DFT results

Task: estimate the r2SCAN result for N<sub>2</sub>SnSr (#33).
Answer: net moment 0.00 μB/atom

Task: estimate the r2SCAN result for LaLiMg<sub>2</sub> (#225).
Answer: net moment 0.00 μB/atom